Crystal  Symmetry  Functional  Result
monoammine lithium borohydride  Pnma, orthorhombic  r2SCAN+rVV10  V$_{zz}$(Li) -0.20 ×10²¹ V/m²; η$_{Q}$(Li) 0.04; absolute value of the nuclear quadrupole coupling constant of lithium 0.196 MHz; Li NQR frequency ν$_{NQR}$ (highest line) 0.098 MHz; V$_{zz}$(B) 0.177 ×10²¹ V/m²; η$_{Q}$(B) 0.58
TiMo7  P4/mmm  DFT (r2SCAN)  V$_{zz}$(Ti) 0.28 ×10²¹ V/m²; η$_{Q}$(Ti) 0.00; absolute value of the nuclear quadrupole coupling constant of titanium 1.64 MHz; Ti NQR frequency ν$_{NQR}$ (highest line) 0.352 MHz
Ag9BS6  P1  DFT (r2SCAN)  V$_{zz}$(B) -0.165 ×10²¹ V/m²; η$_{Q}$(B) 0.85; absolute value of the nuclear quadrupole coupling constant of boron 0.162 MHz; B NQR frequency ν$_{NQR}$ (highest line) 0.090 MHz
La$_{2}$Ta$_{2}$O$_{5}$Se$_{2}$  I4/mmm, tetragonal  DFT (r2SCAN)  V$_{zz}$(La) 7.59 ×10²¹ V/m²; η$_{Q}$(La) 0.00; absolute value of the nuclear quadrupole coupling constant of lanthanum 37.8 MHz; La NQR frequency ν$_{NQR}$ (highest line) 8.10 MHz; V$_{zz}$(Ta) 9.42 ×10²¹ V/m²; η$_{Q}$(Ta) 0.00
C$_{6}$H$_{12}$N$_{2}$S$_{4}$  C2/m, monoclinic  r2SCAN+rVV10  V$_{zz}$(N) -7.43 ×10²¹ V/m²; η$_{Q}$(N) 0.91; absolute value of the nuclear quadrupole coupling constant of nitrogen 3.67 MHz; N NQR frequency ν$_{NQR}$ (highest line) 3.59 MHz
Sm$_{3}$Ir$_{2}$Si$_{2}$  Cmcm, orthorhombic  DFT (r2SCAN)  V$_{zz}$(Si) -2.70 ×10²¹ V/m²; η$_{Q}$(Si) 0.42
SVPO  C2/m, monoclinic  DFT (r2SCAN)  V$_{zz}$(Ag) -10.1 ×10²¹ V/m²; η$_{Q}$(Ag) 0.27; V$_{zz}$(V) -4.37 ×10²¹ V/m²; η$_{Q}$(V) 0.29; absolute value of the nuclear quadrupole coupling constant of vanadium 5.50 MHz; V NQR frequency ν$_{NQR}$ (highest line) 1.17 MHz
LaNiRhGaSb  P4/nmm  DFT (r2SCAN)  V$_{zz}$(La) 0.11 ×10²¹ V/m²; η$_{Q}$(La) 0.00; absolute value of the nuclear quadrupole coupling constant of lanthanum 0.533 MHz; La NQR frequency ν$_{NQR}$ (highest line) 0.114 MHz; V$_{zz}$(Rh) -3.03 ×10²¹ V/m²; η$_{Q}$(Rh) 0.00
Rb$_{3}$Pm$_{3}$PaS$_{8}$  R$\bar{3}$m, rhombohedral  r2SCAN+rVV10  V$_{zz}$(Rb) -5.31 ×10²¹ V/m²; η$_{Q}$(Rb) 0.33; absolute value of the nuclear quadrupole coupling constant of rubidium 17.1 MHz; Rb NQR frequency ν$_{NQR}$ (highest line) 8.73 MHz
calcium sulphosilicate  Pnma, orthorhombic  DFT (r2SCAN)  V$_{zz}$(Si) 1.56 ×10²¹ V/m²; η$_{Q}$(Si) 0.52; V$_{zz}$(S) -0.75 ×10²¹ V/m²; η$_{Q}$(S) 0.72; absolute value of the nuclear quadrupole coupling constant of sulfur 1.26 MHz; S NQR frequency ν$_{NQR}$ (highest line) 0.680 MHz
Tl$_{2}$Cu$_{2}$HfS$_{4}$  C2/m, monoclinic  DFT (r2SCAN)  V$_{zz}$(Tl) -5.78 ×10²¹ V/m²; η$_{Q}$(Tl) 0.07; V$_{zz}$(Cu) 1.07 ×10²¹ V/m²; η$_{Q}$(Cu) 0.66; absolute value of the nuclear quadrupole coupling constant of copper 5.67 MHz; Cu NQR frequency ν$_{NQR}$ (highest line) 3.03 MHz
LaZrRh  P4/nmm  DFT (r2SCAN)  V$_{zz}$(La) 4.46 ×10²¹ V/m²; η$_{Q}$(La) 0.00; absolute value of the nuclear quadrupole coupling constant of lanthanum 22.2 MHz; La NQR frequency ν$_{NQR}$ (highest line) 4.76 MHz; V$_{zz}$(Zr) 6.11 ×10²¹ V/m²; η$_{Q}$(Zr) 0.00
Pb$_{2}$NiPdO$_{6}$  R3, rhombohedral  r2SCAN+U  V$_{zz}$(Ni) 0.39 ×10²¹ V/m²; η$_{Q}$(Ni) 0.12; absolute value of the nuclear quadrupole coupling constant of nickel 1.53 MHz; Ni NQR frequency ν$_{NQR}$ (highest line) 0.769 MHz
CuSb  P6$_{3}$/mmc, hexagonal  DFT (r2SCAN)  V$_{zz}$(Cu) -1.76 ×10²¹ V/m²; η$_{Q}$(Cu) 0.00; absolute value of the nuclear quadrupole coupling constant of copper 9.35 MHz; Cu NQR frequency ν$_{NQR}$ (highest line) 4.67 MHz; V$_{zz}$(Sb) 7.66 ×10²¹ V/m²; η$_{Q}$(Sb) 0.00
Y$_{5}$Ru$_{4}$In  P4/mmm, tetragonal  DFT (r2SCAN)  V$_{zz}$(In) -4.91 ×10²¹ V/m²; η$_{Q}$(In) 0.00; absolute value of the nuclear quadrupole coupling constant of indium 91.6 MHz; In NQR frequency ν$_{NQR}$ (highest line) 15.3 MHz
Bi(SeO$_{3}$)Cl  P2$_{1}$2$_{1}$2$_{1}$, orthorhombic  DFT (r2SCAN)  V$_{zz}$(Bi) -22.9 ×10²¹ V/m²; η$_{Q}$(Bi) 0.35; absolute value of the nuclear quadrupole coupling constant of bismuth 234 MHz; Bi NQR frequency ν$_{NQR}$ (highest line) 38.6 MHz; V$_{zz}$(Se) -35.8 ×10²¹ V/m²; η$_{Q}$(Se) 0.09